Calculated properties

Crystal & System & Theory & Remark & Ga 1s binding energy shift in the initial-state approximation, relative to the Ga mean in the pristine film [eV] & Change in the atom's initial-state Ga 1s binding energy on introducing the defect [eV] \\
\hline
amorphous InGaZnO4 cooled from the melt at 270 K/ps & Ga atom (with a share of the trapped electrons; neighbours O at 1.89, 1.89 and 1.95 Å; nearest metal Zn at 2.53 Å; 1.45 Å from the defect) at an O vacancy (charge 0; the missing O was bonded to 1 In, 1 Ga and 2 Zn; nearest metals Ga at 1.5 Å, Zn at 1.8 Å, In at 2.3 Å, Zn at 2.6 Å and Ga at 3.4 Å) & r2SCAN meta-GGA & not checked against measurements; a learned potential made the glass; the structure isn't a minimum in HSE06; includes a lasting rearrangement of the glass; with the core hole its sign may differ & -0.30 & 0.03 \\